{"compound": "AlN", "space_group": "P6_3mc", "system": "struck N lattice atom, wurtzite, PKA bonded to 4 Al, 192-atom supercell at 0 K, launched toward a bonded neighbor about 3° off that bond axis, 3° from the direction to a bonded neighbor, 71° from the c axis, impact parameter 0.1 Å with the Al atom 1.9 Å ahead, single trajectory at a PKA energy of 39.1 eV", "method": "r2SCAN molecular dynamics", "recoil atom kinetic energy after 26.35 fs [eV]": 6.38, "recoil atom kinetic energy after 40.26 fs [eV]": 0.23, "recoil atom kinetic energy after 58.84 fs [eV]": 2.42, "recoil atom kinetic energy after 87.05 fs [eV]": 0.68, "recoil atom kinetic energy after 132.45 fs [eV]": 0.13, "recoil atom kinetic energy after 194.77 fs [eV]": 0.13}
{"compound": "SiGe", "space_group": "F-43m", "system": "struck Si lattice atom, E_recoil = 11.9 eV, single run, T = 0 K, N = 144 atoms, CN = 4 (Ge), PKA direction [-1 1 0.2], 43° off the PKA→Ge bond vector, impact parameter b = 0.5 Å to Si 3.9 Å ahead", "method": "r2SCAN molecular dynamics", "recoil atom kinetic energy after 3.75 fs [eV]": 11.22, "recoil atom kinetic energy after 5.03 fs [eV]": 10.72, "recoil atom kinetic energy after 7.69 fs [eV]": 9.42, "recoil atom kinetic energy after 12.07 fs [eV]": 7.39, "recoil atom kinetic energy after 16.92 fs [eV]": 6.70, "recoil atom kinetic energy after 25.26 fs [eV]": 6.23}
{"compound": "Si3N4", "system": "struck N lattice atom, β-Si3N4 structure, PKA off the threefold axes with 3 Si neighbors, 182-atom supercell, 0 K, recoil direction ~3° from [0001] and 34° from the direction to a bonded neighbor, impact parameter 0.1 Å with the N atom 2.9 Å ahead, single trajectory, PKA energy 20.6 eV", "method": "r2SCAN molecular dynamics", "recoil atom kinetic energy after 2.73 fs [eV]": 16.73, "recoil atom kinetic energy after 3.47 fs [eV]": 14.50, "recoil atom kinetic energy after 5.14 fs [eV]": 10.09, "recoil atom kinetic energy after 8.11 fs [eV]": 8.84, "recoil atom kinetic energy after 12.48 fs [eV]": 5.22, "recoil atom kinetic energy after 18.94 fs [eV]": 1.66}
{"compound": "GaAs", "space_group": "F-43m", "system": "struck As lattice atom, single 11.9 eV recoil event, 4 Ga nearest neighbours, 144-atom supercell at 0 K, initial velocity ~3° from [111] and 68° from the vector to one of those neighbours, aimed to miss the Ga atom 4.2 Å ahead by 2.1 Å", "method": "r2SCAN molecular dynamics", "recoil atom kinetic energy after 680.11 fs [eV]": 0.00}
{"compound": "Si", "space_group": "Fd-3m", "system": "struck Si lattice atom, PKA coordinated by 4 Si, 144-atom supercell, 0 K, recoil direction [-0.33 -0.95 -1], 49° from the direction to a bonded neighbor, impact parameter 0.9 Å with the Si atom 3.7 Å ahead, single trajectory, PKA energy 11.9 eV", "method": "r2SCAN molecular dynamics", "recoil atom kinetic energy after 37.17 fs [eV]": 3.15, "recoil atom kinetic energy after 57.37 fs [eV]": 1.27, "recoil atom kinetic energy after 85.28 fs [eV]": 0.23}
{"compound": "Al2O3", "system": "recoiling O atom, corundum structure, bonded to 4 Al, 190-atom cell at 0 K, kicked about 3° off [-1010], 48° from pointing at a bonded neighbour, on a line that passes 0.1 Å from the O atom 2.5 Å ahead, one trajectory after a recoil of 22.6 eV", "method": "r2SCAN molecular dynamics", "recoil atom kinetic energy after 313.73 fs [eV]": 0.05}
{"compound": "MgO", "space_group": "Fm-3m", "system": "recoiling Mg atom, bonded to 6 O, 184-atom cell at 0 K, kicked about 3° off [111], 52° from pointing at a bonded neighbour, on a line that passes 0.2 Å from the O atom 3.6 Å ahead, one trajectory after a recoil of 67.5 eV", "method": "r2SCAN molecular dynamics", "recoil atom kinetic energy after 34.33 fs [eV]": 0.09, "recoil atom kinetic energy after 50.86 fs [eV]": 0.39, "recoil atom kinetic energy after 77.13 fs [eV]": 1.99, "recoil atom kinetic energy after 114.33 fs [eV]": 6.16, "recoil atom kinetic energy after 171.17 fs [eV]": 1.03, "recoil atom kinetic energy after 256.66 fs [eV]": 0.38}
{"compound": "Ge", "space_group": "Fd-3m", "system": "struck Ge lattice atom, PKA coordinated by 4 Ge, 144-atom supercell, 0 K, recoil direction [-0.04 -0.73 1], 35° from the direction to a bonded neighbor, impact parameter 0.6 Å with the Ge atom 4.0 Å ahead, single trajectory, PKA energy 51.4 eV", "method": "r2SCAN molecular dynamics", "recoil atom kinetic energy after 59.18 fs [eV]": 5.08, "recoil atom kinetic energy after 88.95 fs [eV]": 3.97, "recoil atom kinetic energy after 134.08 fs [eV]": 0.31, "recoil atom kinetic energy after 201.88 fs [eV]": 0.11, "recoil atom kinetic energy after 298.81 fs [eV]": 0.20, "recoil atom kinetic energy after 446.33 fs [eV]": 0.79}